Within r²SCAN, Sn2PtPdSr (space group P4/nmm, #129) is found to have a bulk resistivity times mean free path along the axis where the product is largest of 42.8 ×10⁻¹⁶ Ω m².
In2IrY (space group Cmcm, #63) was studied in r²SCAN, where its interband part of Im ε(ω) at a photon energy of 3 eV equals 16 and its interband part of Im ε(ω) at a photon energy of 5 eV equals 8.1.
Pd2NiMn (space group P4/mmm, #123) was studied in r²SCAN, where its volume scaling exponent of the magnetic moment equals 0.25 and its bulk modulus (K) equals 168 GPa.
Within r2SCAN+U shifted to the HSE06 gap, gillespite-type CrBaSi4O10 is found to have a refractive index n (λ → ∞) of 1.60, an ε_inf of 2.58, an optical constant n at 589 nm of 1.62, an optical birefringence (λ → ∞) of 0.013, a refractive-index anisotropy at 589 nm of 0.016 and a constringence of 58.
Pd6SnSb (space group P4/mmm) was studied in r²SCAN, where its real part of the relative permittivity at 633 nm equals -8.5 and its dielectric loss factor ε″ at 633 nm wavelength equals 35.
Within r²SCAN, Mn2La3C6 (space group P6_3/m, #176) is found to have a magnetic moment per atom of 0.00 μB/atom.
Sn2InS4 (space group Cmmm, #65) was studied in r²SCAN, where its interband part of Im ε(ω) at a photon energy of 3 eV equals 10 and its interband part of Im ε(ω) at a photon energy of 5 eV equals 9.6.
Sc2AuSi (space group Amm2) was studied in r²SCAN, where its absorption cross section per unit volume of a small sphere in water from 400 to 700 nm equals 19 μm²/μm³ and its absorption cross section per unit volume of a small sphere in water from 700 to 1350 nm equals 5.3 μm²/μm³.
P4O7S (space group P-1, #2) was studied in r2SCAN+rVV10, where its elastic modulus c11 equals 20.6 GPa, its elastic modulus c12 equals 8.0 GPa, its elastic modulus c13 equals 7.1 GPa, its elastic modulus c22 equals 30.0 GPa, its elastic modulus c23 equals 8.1 GPa and its elastic modulus c33 equals 21.8 GPa.
Within r2SCAN shifted to the HSE06 gap, HfSr3Ge2O9 (space group P-3m1, #164) is found to have an optical absorption edge at 1 μm⁻¹ (direct transitions only) of 4.76 eV, a calculated excess of the optical onset over the energy gap of 0.49 eV, an optical absorption edge at 10 μm⁻¹ (direct transitions only) of 5.88 eV, a direct optical absorption coefficient α at λ = 589 nm of 0.00 per μm and an ideal solar cell efficiency for a 0.5 μm thick absorber with direct absorption only of 0.0 %.
CaV4O20P4 (space group P-1, #2) was studied in r2SCAN+U, where its opposite-spin valence band edge below the VBM equals 1.42 eV and its energy separation between the spin-up and spin-down conduction band minima equals 0.38 eV.
Within r²SCAN, InNi2Ba (space group P6_3/mmc, #194) is found to have a g(EF) of 0.69 per eV per atom.
Within r²SCAN, Zn2Na2S3 (space group C2/c, #15) is found to have a distance between the nearest zinc and sulfur atoms of 2.32 Å and a distance between the nearest sodium and sulfur atoms of 2.72 Å.
C4H18Cl4MnN8O4 (space group P2_1/c, #14) was studied in r2SCAN+rVV10, where its electron density-of-states effective mass equals 6.3 m₀, its conduction band effective density of states Nc at 300 K equals 4e+20 per cm³, its gap to the next-higher conduction band in the same spin channel equals 0.00 eV, its opposite-spin CB edge relative to the overall CB minimum equals 0.02 eV, its mh* equals 27 m₀ and its density of states effective mass of holes equals 8.7 m₀.
Cu3Na2FrP2 (space group R-3m, #166) was studied in HSE06, where its calculated Eg equals 1.16 eV.
Within r2SCAN shifted to the HSE06 gap, GaP is found to have a direct optical absorption coefficient α at λ = 589 nm of 0.00 per μm and an ideal solar cell efficiency for a 0.5 μm thick absorber with direct absorption only of 4.8 %.
C10H16N4O2 (space group P-1, #2) was studied in r2SCAN+rVV10, where its E_f equals -0.22 eV/atom.
Within r2SCAN shifted to the HSE06 gap, SbP2O7 (space group Pna2_1, #33) is found to have an optical absorption edge at 1 μm⁻¹ (direct transitions only) of 4.19 eV, a calculated excess of the optical onset over the energy gap of 0.21 eV, an optical absorption edge at 10 μm⁻¹ (direct transitions only) of 6.10 eV, a direct optical absorption coefficient α at λ = 589 nm of 0.00 per μm and an ideal solar cell efficiency for a 0.5 μm thick absorber with direct absorption only of 0.0 %.
Al6Ag2Pd (space group Immm, #71) was studied in r²SCAN, where its interband part of Im ε(ω) at a photon energy of 0.5 eV equals 35, its interband part of Im ε(ω) at a photon energy of 0.75 eV equals 15, its interband part of Im ε(ω) at a photon energy of 1 eV equals 5.8, its interband part of Im ε(ω) at a photon energy of 1.25 eV equals 3.3, its interband part of Im ε(ω) at a photon energy of 1.5 eV equals 2.2 and its interband part of Im ε(ω) at a photon energy of 2 eV equals 3.7.
AuCa2P2 (space group C2/m, #12) was studied in r²SCAN, where its bulk modulus K equals 67 GPa.
Within r2SCAN shifted to the HSE06 gap, KNa3MoO5 (space group C2/m) is found to have a refractive index n (λ → ∞) of 1.81, an ε_inf of 3.29, an optical constant n at 589 nm of 1.86, an optical birefringence (λ → ∞) of 0.156, a refractive-index anisotropy at 589 nm of 0.189 and a constringence of 22.
Al3CuY8 (space group P6_3mc, #186) was studied in r²SCAN, where its magnetic moment per atom equals 0.00 μB/atom.
Pd5Mn3 (space group Cmmm, #65) was studied in r²SCAN, where its bulk resistivity times mean free path along the axis where the product is largest equals 17.1 ×10⁻¹⁶ Ω m² and its current spin polarisation P equals 14 %.
BiSn4In4 (space group I4/mmm, #139) was studied in r²SCAN, where its elastic modulus c11 equals 63.2 GPa, its elastic modulus c12 equals 27.8 GPa, its elastic modulus c13 equals 44.4 GPa, its elastic modulus c33 equals 48.1 GPa, its elastic modulus c44 equals 8.8 GPa and its elastic modulus c66 equals -0.2 GPa.